Computed values

Formula, Space group, Case, Functional, Result
CaZr2Ag2, I4/mmm, using the CaZr2Pt2 cell parameters, r²SCAN, "density of states within about 0.2 eV of the Fermi level 1.328 states/eV per atom; Drude plasma energy (mean over directions) 3.774 eV; Drude plasma energy (in the basal plane) 3.695 eV; Drude plasma energy (along c) 3.927 eV; resistivity times mean free path, ρλ (mean over directions) 11.30 10⁻¹⁶ Ω m²; resistivity times mean free path, ρλ (in the basal plane) 11.83 10⁻¹⁶ Ω m²"
IrCu2Al, I4/mmm, -, r²SCAN+rVV10, density of states within about 0.2 eV of the Fermi level 0.476 states/eV per atom; mean Fermi velocity 5.541 10⁵ m/s